First-principles data

Task: estimate the r2SCAN and r2SCAN+rVV10 result for I-WCu2S4 (remark: signs depend on the cell's orientation).
Answer: ionic contribution to the clamped EO tensor element r41 0.19 pm/V and ionic contribution to the clamped EO tensor element r63 0.24 pm/V